{"formula": "monoclinic zirconium dioxide", "sg": "P2₁/c, no. 14", "case": "Sr replacing Zr, charge -1, spin 1/2, about C1 symmetry, nucleus: Zr with 7 O at 2.03 to 2.44 Å, 2.04 Å from the atom with the most spin", "xc": "DD-PBE0 on HSE06 geometries", "remark": "this charge is never the stable one; the isotropic part is numerically unsure by about 3 MHz; the isotropic part lacks core polarization", "isotropic ⁹¹Zr HFCC [MHz]": 13.8}